compound; system; functional; remark; Al segregation energy with respect to the middle of the slab (negative values favor segregation) [eV per Al]
free-standing HfO2 slab (parent phase: tetragonal P42/nmc, orientation: (101), cation layers: 6); indexed on a 3.6 × 3.6 × 5.2 Å cell, 1×2 cell, bare, doped with 2 Al for Hf and 1 O vacancy per 89 Å² cell, dopants in the outermost cation layer; r²SCAN on r²SCAN+rVV10 geometries; "the same calculation in r2SCAN+rVV10 missed its lab check; the doped film is only metastable with the dopants in the middle"; -0.617